DFT results

InAl4Sb5 (I-4m2), (100) surface, 6.6 Å film | DFT-HSE06 | mean distance to the nearest neighbour: 2.686 Å | distance between the film's outermost nuclei: 5.103 Å | shortest distance between two atoms: 2.657 Å
Pt2Ni (I4/mmm), (001) surface, 22.0 Å film | DFT-HSE06 | density of states within about 0.2 eV of the Fermi level: 0.367 states/eV per atom | spin polarisation near the Fermi level: -22.24 % | largest spin moment on one atom: 1.362 μB
triclinic AgIn6Au5Sn3 (P1, No. 1), neutral Au on the In site (Au_In) (site 5 of 6), 30-atom cell, from the pure elements | SevenNet-0 (machine-learned potential) | defect formation energy: 0.46 eV
rhombohedral Y8Sb3Te4S (R-3m, No. 166), substitutional W on the Sb site (W_Sb), 1 in 6 | DFT-PBEsol | density of states within about 0.4 eV of the Fermi level: 0.499 states/eV per atom
delta-Pd2Al3, substitutional vanadium on the Al site (6-fold site), 1 in 18 | DFT-r2SCAN (remark: doubtful) | net spin moment of the cell: 2.484 μB
tetragonal FePd2Zn (P4/mmm, No. 123), (110)-oriented surface, 7.8 Å film | DFT-PBEsol | surface energy: 1.85 J/m2
V2CdBr6, neutral vanadium on the Br site (next to 3 V) in a sheet, 27-atom cell | DFT-PBEsol (remark: not the ground state; doubtful) | ionization energy: 4.54 eV
Mn3Rh2Pt (P-3m1) | PET-OMat-S (machine-learned potential) | lowest optical phonon at the zone centre (negative if imaginary): 73.92 cm⁻¹
monoclinic CaMg5Se6 (C2/m, No. 12), neutral Se vacancy (V_Se) (site 1 of 2), 36-atom cell, from the pure elements | DFT-r2SCAN | defect formation energy: 4.62 eV
orthorhombic Ag3AsSe4 (Pmn21, No. 31), substitutional Bi on the As site (Bi_As), 1 in 4 | DFT-r2SCAN | lattice constant a: 8.238 Å | lattice constant b: 7.315 Å | lattice constant c: 6.916 Å | mean distance from the doped site to its 4 nearest neighbours: 2.662 Å | change in volume per atom: 2.898 %
Mg4Zn4S5Te3 (P3m1) | DFT-HSE06 | theoretical widest gap near the Fermi level: 1.067 eV | theoretical gap between filled and empty levels: 1.067 eV
tetragonal InGa3P2Sb2 (P-4m2, No. 115), neutral In on the Ga site (In_Ga) (next to 4 Sb), 32-atom cell, from the pure elements | r2SCAN+SOC | defect formation energy: 0.32 eV
L12 VCo3 | BEEF-vdW | density of states within about 0.4 eV of the Fermi level: 1.071 states/eV per atom
hexagonal ordered Mg0.5Zn0.5O (P63mc, No. 186), neutral O vacancy (V_O) (next to 3 Mg and 1 Zn), 32-atom cell, from the pure elements | DFT-r2SCAN | defect formation energy: 5.82 eV
tetragonal Ba2LaRh (P4/nmm, No. 129), (101)-oriented surface, 4.0 Å film | DFT-r2SCAN | work function: 2.30 eV
In2Al3P2As3 (C2), (100) surface, 4.5 Å film | DFT-HSE06 | ionization energy: 5.03 eV
tetragonal MgPt2In (P4/mmm, No. 123), substitutional Pb on the In site (Pb_In), 1 in 8 | r2SCAN+SOC | substitution energy: 1.54 eV
orthorhombic ScPdGa (Pnma, No. 62), (001)-oriented surface, 3.7 Å film | DFT-PBEsol | density of states within about 0.2 eV of the Fermi level: 1.218 states/eV per atom
monoclinic CdC4N2H4Cl2 (C2/m, No. 12), (100)-oriented surface, 17.3 Å film | DFT (LDA) (remark: doubtful: it includes the strain energy of another functional's geometry) | surface energy: 0.13 J/m2
CdAs2 (I4122), Cu substituting for As, 1 in 16 | MACE-MPA-0 (machine-learned potential) | substitution energy: 1.37 eV
cubic WO2 (Fm-3m, No. 225), (110)-oriented surface, 8.6 Å film | r2SCAN+rVV10 (remark: doubtful: it includes the strain energy of another functional's geometry) | surface energy: 1.64 J/m2
Ba2ZnSe3 (Pnma), neutral Se interstitial, 48-atom cell | DFT-HSE06 | largest shift of a host atom: 0.429 Å
Y4Ga3Al (Pmm2), neutral Al-on-Y antisite (next to 2 Al and 5 Ga), 32-atom cell, from the pure elements | DFT-r2SCAN | defect formation energy: 1.91 eV
tetragonal BaZn2AlSn (I4mm, No. 107) | PET-MAD-S 1.6 (machine-learned potential) | lowest optical phonon at the zone centre (negative if imaginary): 32.24 cm⁻¹